Computed values

crystal; system; functional; remark; result
reaction of adsorbed MoI4 with adsorbed Si to give adsorbed MoI3 and adsorbed SiI on Mo(110) pre-covered with 10.7 Si atoms per nm²; periodic surface cell of 1.12 square nanometres; rev-vdW-DF2; "this method missed its lab check on clean surfaces' barriers; an adsorbed state may be short-lived; a lower path, on which other bonds change too, may exist"; activation barrier from the separately adsorbed reactants 0.63 eV
ClF3 adsorbed on aminated monoclinic HfO2(001), with 3.8 bridging NH2 and 3.8 bridging OH per nm²; coverage 0.95 per nm², intact; RPBE-D3//r²SCAN+rVV10; "not checked against measurements; the surface is metastable, as it has a lower form; at best metastable, as a reacted form is lower in r2SCAN+rVV10"; adsorption energy (negative if bound) -0.58 eV
(101) face of α-cristobalite SiO2 carrying 4.9 NH2 per nm²; "etch step (*O)SiF3 + H2O(g) → *OH + SiF3(OH)(g) (H2O breaking the last Si-O back bond; once the site has reacted with 2 HF), lateral cell size: 1.63 nm²"; r²SCAN+rVV10; "this method missed its lab check on barriers; the surface is metastable, as it has a lower form"; "activation barrier (from the adsorbed state) 1.25 eV; transition-state energy (relative to the separated reactants) 0.62 eV; reverse barrier (from the adsorbed products) 0.96 eV; overall barrier (largest rise from any state to a later one, desorption included) 1.25 eV"
porous organosilicate glass (SiCOH) with two methyl groups to three Si (modelled as Si27C18O45H54); reaction Si-CH3 + CH3OH → Si-OCH3 + CH4 of one molecule with one Si-CH3 bond, at one 1.84 Å bond picked as typical, with the attacked Si bonded to 3 O and 1 C, and the leaving C to 3 H and 1 Si at angles of 111°, 111° and 111° to the bond; r²SCAN+rVV10; "not checked against measurements; the glass is a bond-switching model"; energy of the molecule beside the bond before it reacts (relative to the free gas and the empty glass) -0.48 eV
(100) crystal plane of beta-phase ZrF4, as a surface; ligand transfer F* + TiBr4 → Br* + TiFBr3, which hands Br to a top Zr atom (originally bonded to 6 F), in-plane supercell area: 1.54 nm2; r²SCAN+rVV10; "this method missed its lab check on barriers; a higher saddle may lie on the way; a more strongly bound state lies off this path; the saddle may be that of another motion"; overall barrier (largest rise from any state to a later one, desorption included) 0.97 eV
gallium arsenide (GaAs); Si_As-S_As complex, charge state 0; r2SCAN meta-GGA; "such values missed their lab check; one k-point can split like atoms by about 0.3 eV"; "initial-state As 3d binding-energy shift from the perfect crystal (mean over 2 atoms 3.4 Å from the defect's centre) 0.01 eV; initial-state As 3d binding-energy shift from the perfect crystal (mean over 4 atoms 5.3 Å from the defect's centre) 0.11 eV; initial-state As 3d binding-energy shift from the perfect crystal (one atom 6.0 Å from the defect's centre) 0.12 eV"
Si; Mn_i-Au_Si complex, charge -1, spin 5/2, about C3v symmetry, nucleus: Si with 4 Si at 2.36 Å, 4.51 Å from the atom with the most spin, mean of 3 alike; HSE06 hybrid DFT; "sensitive to the k-mesh; the isotropic part lacks core polarization"; "principal ²⁹Si hyperfine value (smallest in size) -1.49 MHz; principal ²⁹Si hyperfine value (middle in size) -1.59 MHz; principal ²⁹Si hyperfine value (largest in size) -2.18 MHz"
H-terminated Ge(111) (one H per surface Ge atom); "etch step (*Ge)Ge(OH)3 + HF(g) → *GeH + GeF(OH)3(g) (HF breaking the last Ge-Ge back bond; once the site has reacted with 2 H2O), lateral cell size: 1.25 nm²"; transition-state theory on HSE06-D3(BJ)//r²SCAN+rVV10 with a ωB97M-V cluster correction; r2SCAN+rVV10 missed its lab check on barriers; "log10 of the rate of crossing the barrier in s⁻¹ (from the gas at 1 Torr, per free site, 25 °C) -24.8; log10 of the rate of crossing the barrier in s⁻¹ (from the gas at 1 Torr, per free site, 250 °C) -13.1; log10 of the rate of crossing the barrier in s⁻¹ (from the gas at 1 Torr, per free site, 600 °C) -6.8; log10 of the rate constant of crossing the barrier in s⁻¹ (from the adsorbed state, 25 °C) -22.4; log10 of the rate constant of crossing the barrier in s⁻¹ (from the adsorbed state, 250 °C) -7.5; log10 of the rate constant of crossing the barrier in s⁻¹ (from the adsorbed state, 600 °C) 0.5"
rearranged form of hydroxylated tetragonal SrTiO3(001), SrO-ended, with OH that bridge two Sr and lattice OH, after replacing 0.8 OH per nm² by Cl; reaction OH(surface) + HCl(g) → Cl(surface) + H2O(g), 1.21 nm² cell; RPBE//r²SCAN+rVV10; not checked against measurements; mean reaction energy (from zero up to this coverage) -1.05 eV
amorphous ternary oxide containing indium and gallium in a mole ratio of 1 to 2; Ga atom (bonded to 4 O at 1.83 to 1.91 Å) (the lower in coupling of 2 such), defect-free quenched configuration #3; HSE06 on r²SCAN geometries; "such values missed their lab check; a learned potential made the glass"; quadrupole coupling C_Q of ⁷¹Ga 18.7 MHz
adsorbate-free Al (111) facet; "Cl atom (in Cl5Si2; bonded to Si, and to Al of the surface) of reacted Si2Cl6 (split into Cl5Si2 (on Al) and Cl (on Al)), adsorbed at an areal density of 0.91/nm²"; r²SCAN+rVV10; other products may be lower; "bond length Cl-Si 2.19 Å; bond length Cl-Al (to the surface) 2.61 Å; height above the adsorbate-free surface's top heavy atom 2.7 Å"
β-Si3N4(0001) with 6.0 NH2 and 6.0 NH per nm²; "C atom (in a molecule with no bond to the surface; bonded to 2 H, N and C; C-N 1.46 Å, C-C 1.52 Å) of intact adsorbed Ta(NtBu)(NEt2)3, coverage 0.67 per nm²"; HSE06 ΔSCF on r²SCAN+rVV10 geometries; not checked against measurements; core-level C 1s binding-energy shift (relative to C bonded to 2 H, N and C in gaseous Ta(NtBu)(NEt2)3, a mean over 6 such atoms) -1.40 eV
clean anatase TiO2(101) surface; "C atom (bonded to N and 2 C; C-N 1.36 Å, C-C 1.40 to 1.41 Å) of intact adsorbed benzotriazole, adsorbed at an areal density of 0.86/nm²"; r²SCAN+rVV10; -; height above the adsorbate-free surface's top heavy atom 3.3 Å
cubic BN (F-43m) containing 1.3×10²¹ cm⁻³ substitutional Si on B sites (1.56% site fraction); periodic charge-neutral doping, pristine r2SCAN lattice constants, SOC not included; HSE06 on r²SCAN geometries; not checked against measurements; Fermi level above the conduction band edge 0.494 eV
V_Al near the interface of coherently strained Al0.5Ga0.5N on GaN(0001); 1.0 Å into the Al0.5Ga0.5N from interface 2, the N-face (000-1) of GaN against Al0.5Ga0.5N, site bonded to 4 N; HSE06 hybrid DFT; "one site in one model; the defect moves or rebonds away from this site"; "net spin moment (charge state +2) 1 μB; shortest distance across the vacancy, N-N (charge state +2) 1.42 Å; largest Hirshfeld spin of one atom, on N (charge state +2) 0.59 μB"
amorphous InGaZnO4 with an amorphous Al2O3 overlayer; "Al atom (bonded to 5 O at 1.72 to 1.95 Å; 2.5 Å from the defect's centre; 3.3 Å into the amorphous Al2O3 from the interface) at an O vacancy with added S (charge +4; 5.3 Å into the amorphous Al2O3 from the interface) in a stack"; r²SCAN ΔSCF on HSE06 geometries; "atoms' shifts narrowly missed their lab check; one small model of the interface; includes a wider rearrangement of the stack; atoms move off their sites; the frozen core made Al's shifts 12% off in test molecules"; core-level Al 2p binding-energy shift (relative to the same atom without the defect) 1.98 eV
elementary step SiCl3N(CH3)2* → N(CH3)2* + SiCl3* over silicon-terminated ZrSi2(021) indexed with c < a < b; -; optB88-vdW//rev-vdW-DF2; not checked against measurements; reaction energy (each species adsorbed separately) -1.19 eV
HCl-mediated Si–N bond cleavage in the Si(NH2)3-N(SiH3)2 cluster model of SiN_x in water; 3 additional explicit water molecules, 1 M preassociated etchant, direct pathway without adduct formation; LC-ωPBE-D3(BJ)/SMD//B3LYP-D4; "this method missed its lab check; the change with temperature is unreliable; another of the molecules may react from a side branch more easily; ωB97M-V's Si-N barriers are far below those from measured etch rates"; log10 of the Eyring rate per bond in s⁻¹ (80 °C, 1 mol/L of preassociated etchant) 0.3
SiI2N(CH3)2* → SiIN(CH3)2* + I* on the Si-terminated Mo5Si3(110) surface; -; RPBE//rev-vdW-DF2; not checked against measurements; reaction energy (each species adsorbed separately) -1.12 eV
the first transition state in the aqueous cleavage of the Sn-O bond of Sn(CH3)(OH)2-OSn(OH)2CH3 (a cluster model of a tin-oxo resist) by HF2⁻ with NH4⁺; "3 further explicit waters, etchant at 1 mol/L, its parts already together, a path on which the metal first binds the new group; at this point: Sn-F forms"; B3LYP-D4/C-PCM; -; magnitude of the imaginary frequency 40 cm-1
fully strained Si0.5Ge0.5 on Si(001); "Si atom (bonded to 4 Si at 2.35 to 2.62 Å; 2.1 Å from the defect's centre; 0.7 Å into the Si from the interface) at a Si vacancy (charge -2; 2.0 Å into the Si from the interface) in a stack"; r²SCAN ΔSCF on HSE06 geometries; "atoms' shifts narrowly missed their lab check; one small model of the interface; the frozen core made Si's shifts 12% too large in test molecules"; core-level Si 2p binding-energy shift (relative to the same atom without the defect) -0.84 eV
P42/nmc tetragonal HfO2 containing 3.12% strontium and 6.25% tantalum on the metal sites; σ = 0, single SQS configuration, Hf29Ta2SrO64; r2SCAN meta-GGA; "the same calculation in r2SCAN+rVV10 missed its lab check; the tetragonal cell is distorted, and is tetragonal only on average"; "mean static permittivity (at fixed strain) 29.3; lowest principal static permittivity (at fixed strain) 23.7; middle principal static permittivity (at fixed strain) 31.1; highest principal static permittivity (at fixed strain) 33.2"
RuCl(CO)(a) → Ru(CO)(a) + Cl(a) on RuAl(110)-Al/Ru; -; harmonic transition-state theory on RPBE//rev-vdW-DF2; -; "log10 of the forward rate constant in s⁻¹ (200 °C) 7.6; log10 of the forward rate constant in s⁻¹ (300 °C) 8.6; log10 of the forward rate constant in s⁻¹ (400 °C) 9.4; log10 of the backward rate constant in s⁻¹ (300 °C, per site at unit coverages) 13.1"
vacant indium site near the boundary between the Al2O3 overlayer and arsenic-terminated In0.5Ga0.5As(001); 8.4 Å into the In0.5Ga0.5As from interface 2, lower As-terminated (001) In0.5Ga0.5As surface against Al2O3, 4 As nearest neighbours; HSE06 hybrid DFT; "one site in one model; the defect moves or rebonds away from this site"; "net spin moment (charge state +1) 0.00 μB; shortest distance across the vacancy, As-As (charge state +1) 2.46 Å"